Simulation summary

Task: estimate the DFT (r2SCAN) result for orthorhombic Sr₂PdO₃ [Immm].
Answer: shear modulus μ 63 GPa and E 159 GPa

Q: What does hybrid DFT (HSE06) give for Eu6ClF13 [P21/m]?
A: The calculated VBM–CBM gap is 0.12 eV.

Q: What does DFT (r2SCAN) give for FeNiGa [F-43m]?
A: The net spin moment is 1.00 μB per atom.

Task: estimate the r2SCAN+rVV10 result for the (102) face of orthorhombic ordered RbCdBr₀.₅Cl₂.₅ [Pmc2₁].
Answer: surface energy 0.37 J/m²

Task: estimate the evGW0 result for Sc4Hf3O12 [R3].
Answer: calculated VBM–CBM gap 7.04 eV

Q: What does DFT (r2SCAN) give for LiBaAs [P63/mmc]?
A: The net spin moment is 0.00 μB per atom.

Q: What does DFT (r2SCAN) give for the (10-12) face of hexagonal Y₂HfGeN₂ [P6₃/mmc]?
A: The surface energy is 1.26 J/m².

Q: What does DFT (r2SCAN) give for trigonal Ba₆CaNi₂W₃O₁₈ [P-3m1]?
A: The K0 is 117 GPa.

Task: estimate the DFT (r2SCAN) result for WAs2 [C2/m].
Answer: volume 17.0 Å³/atom

Task: estimate the DFT (r2SCAN) result for the (010) face of monoclinic ordered CaHf₀.₂₅Ti₀.₇₅O₃ [P2₁/c].
Answer: surface energy 1.27 J/m²

Task: estimate the DFT (r2SCAN) result for Rb5Ba3WSb3O16 [P1].
Answer: formation energy per atom -2.16 eV per atom

Q: What does r2SCAN+rVV10 give for the (0001) surface of AlSiNTe2 [P3m1] (remark: may be polar)?
A: The surface energy is 0.20 J/m².